First-principles data

formula, space group, method, result
AlIn₃Zr₄, P4/mmm, r2SCAN, permittivity at 633 nm (ε1) 2.5; permittivity at 633 nm (ε2) 17
IrCe₆Br₁₀, P1̄, r²SCAN+U, energy above hull 0.0 meV/atom; density 4.96 g/cm³